Calculated properties

Task: estimate the DFT-r2SCAN result for CuSi64 [R-3m, No. 166].
Answer: principal component of the electric field gradient at the copper site 7.18 ×10²¹ V/m², quadrupole asymmetry parameter for copper 0.00, unsigned quadrupole coupling constant (QCC) of Cu 38.2 MHz and frequency of the uppermost Cu NQR line 19.1 MHz